DFT results

| Formula | System | Theory | Remark | Result |
|---|---|---|---|---|
| amorphous In-Ga-Zn-O (In:Ga:Zn = 3:1:2) | In atom (bonded to 6 O; 3.46 Å from the defect) at interstitial H (charge -1; as H on metal; nearest metals Zn at 1.8 Å, In at 1.9 Å, Zn at 2.5 Å, In at 2.7 Å and Ga at 3.3 Å) | r²SCAN | such values missed their lab check, which had only other elements; a learned potential made the glass; usually not the lowest form at this charge; includes a lasting rearrangement of the glass; the sign means little, as η is near 1 | ¹¹⁵In nuclear quadrupole coupling constant (C_Q) -187 MHz; quadrupolar asymmetry parameter η_Q 0.94 |
| bare Ru(0001) surface | reaction AlMe3 → AlMe2* + Me* (AlMe3 = trimethylaluminium) at a full inhibitor layer of acetic acid (bound by AcOH → C2H3O2* + ½ H2; 7.6 per nm²), A = 1.57 nm², P = 10 Pa | transition-state theory on r2SCAN+rVV10 | not checked against measurements; from a constrained structure, not a true saddle; the inhibitors move aside, over an unknown barrier; with estimated vibrations | log₁₀ of the Arrhenius prefactor for the surface reaction starting from the adsorbed state, in s⁻¹, at 250 °C 13.1; log10 of the rate constant from the adsorbed state in s⁻¹ at 250 °C -18.8 |
| aluminum nitride AlN | P on the Al site, neutral defects, 1 × 10²⁰ cm⁻³, directionally averaged | r2SCAN + T-matrix and Boltzmann transport | this method missed its lab check | LTC at 300 K with the defect modelled solely by its mass difference ΔM 339 W/(m K); lattice thermal conductivity κ_L at 300 K including only the force-constant perturbation of the defect 142 W/(m K) |
| isolated neutral S–Cs diatomic system | lowest-energy state found, ratio of the interatomic potential to the unscreened nuclear repulsion | scalar-relativistic r2SCAN | not checked against measurements | ratio of the interatomic potential to the unscreened nuclear Coulomb repulsion at 0.25 Å 0.180; ratio of the interatomic potential to the unscreened nuclear Coulomb repulsion at 0.3 Å 0.144; ratio of the interatomic potential to the unscreened nuclear Coulomb repulsion at 0.35 Å 0.113; ratio of the interatomic potential to the unscreened nuclear Coulomb repulsion at 0.4 Å 0.0906; ratio of the interatomic potential to the unscreened nuclear Coulomb repulsion at 0.45 Å 0.0742; ratio of the interatomic potential to the unscreened nuclear Coulomb repulsion at 0.5 Å 0.0619 |
| hydroxylated monoclinic HfO2(-111), with 2.3 terminal OH and 2.3 bridging OH per nm² | etch step *Hf + *OH + HF(g) + H2O(g) → *Hf-F + H2O(g) + H2O(g) (HF turning OH into H2O, with H2O as the proton's relay), 1.31 nm² cell | rev-vdW-DF2//r2SCAN+rVV10 | not checked against measurements; a better way to the gas may need less | desorption energy of the two gaseous products together 2.21 eV |
| octafluorocyclobutane adsorbed on bare Mo(110) | molecular adsorbate, areal density 0.89 nm⁻² | r2SCAN+rVV10 | - | minimum non-bonding separation of adsorbate F from surface Mo 3.12 Å; largest C-F bond length change upon adsorption 0.013 Å |
| Al at the Σ11 (113)[1-10] symmetric tilt grain boundary in fcc Rh | one solute atom per 0.84 nm² | r²SCAN | this method missed its lab check | E_seg,min (from a bulk Rh substitutional site, negative if bound) -0.10 eV |
| clean Si(001)-(2×1) surface | reaction BH3(g) → BH2* + H* (dissociative adsorption) at neighbouring atoms of two dimers in one row (bare Ge and bare Ge), cell cross-section 2.36 nm² parallel to the surface | r2SCAN+rVV10 | - | new B-Ge bond length in the product 2.00 Å; new H-Ge bond length in the product 1.54 Å |